Calculated properties

| crystal | symmetry | system | functional | remark | surface energy [J/m2] |
|---|---|---|---|---|---|
| trigonal dihafnium sulfide(11$\bar{2}$0) slab | P$\bar{3}$m1, No. 164 | 10.3 Å slab | optB88-vdW | doubtful: it includes the strain energy of another functional's geometry | 1.91 |
| monoclinic Au$_{2}$Ga$_{4}$Sc$_{3}$(001) slab | C2/m, No. 12 | 21.9 Å slab | PBEsol | - | 1.20 |
| trigonal Al$_{2}$Ga$_{3}$InN$_{6}$(10$\bar{1}$0) slab | P31m, No. 157 | 9.6 Å slab | PBEsol | - | 2.06 |
| AlB5N6 | C2 | (100) surface, 4.0 Å film | r2SCAN+rVV10 | doubtful: it includes the strain energy of another functional's geometry | 2.85 |
| rhombohedral F$_{6}$MoZn(11$\bar{2}$0) slab | R$\bar{3}$, No. 148 | 10.4 Å slab | HSE12s | doubtful: it includes the strain energy of another functional's geometry | 0.60 |
| Ta2NbMo8 | C2/m | (100) surface, 7.8 Å film | PET-OMat-S (machine-learned potential) | - | 3.12 |
| monoclinic manganese gallium oxide(010) slab | C2/m, No. 12 | 7.5 Å slab | PBEsol | not the ground state | 1.20 |
| CaPtSiGe2 | I4mm | (100) surface, 13.1 Å film | HSE06 | doubtful: it includes the strain energy of another functional's geometry | 0.82 |